First-principles data

[optB88-vdW//rev-vdW-DF2] reaction Al(N(CH3)2)(acac)* → Al(N(CH3)2)* + acac* on Al-terminated Ni2Al3(10-11), acac: acetylacetonate (remark: this method puts whole depositions too far uphill): ΔE_r (each adsorbed species calculated separately) = 0.22 eV
[r2SCAN ΔSCF] beta-Ga2O3, sulfur-zinc pair (S_O–Zn_Ga), charge -1, on the O site with 3 Ga at 1.84 to 1.94 Å and the Ga site with 4 O at 1.84 to 1.87 Å, atom: S with 1 Zn at 2.21 Å, 2 Ga at 2.25 Å and 4 O at 2.85 to 2.86 Å, part of the defect (remark: such values missed their lab check, which had only other elements): S 2p core-level shift with respect to S_O in the 0 charge state = -0.76 eV, initial-state S 2p binding-energy shift with respect to the S_O defect with charge 0 = -0.72 eV, final-state relaxation contribution to the S 2p BE shift (reference: S on the O sublattice at charge 0) = -0.04 eV
[optB86b-vdW on r2SCAN geometries] iridium silicide (IrSi) (Pnma), rhenium diffusing by the vacancy mechanism, replacing iridium, paired with an iridium vacancy, b the shortest and c the longest axis (remark: the same calculation in r2SCAN missed its lab check): activation energy of diffusion at a fixed vacancy concentration = 2.65 eV
[r2SCAN-D4//ωB97X-D3(BJ)] gaseous MoO2Cl2(thf), name: dichlorodioxo(tetrahydrofuran)molybdenum (remark: not checked against measurements): ionisation energy (vertical) = 10.00 eV, IE_ad (cation made up of loosely associated fragments) = 8.90 eV, vertical first electron affinity = 0.97 eV, adiabatic electron affinity (optimised anion fragmented but still loosely held together) = 2.19 eV, vertical photodetachment energy of the anion (loosely associated fragments) = 3.02 eV